Calculated properties

Within SOGGA11, tetragonal AuNbTaTi (P4mm) is found to have an E_f of -0.21 eV per atom. Within SCAN, V3CN2 (Ima2) (remark: doubtful: it includes the strain energy of another functional's geometry) is found to have an E_f of -0.86 eV per atom.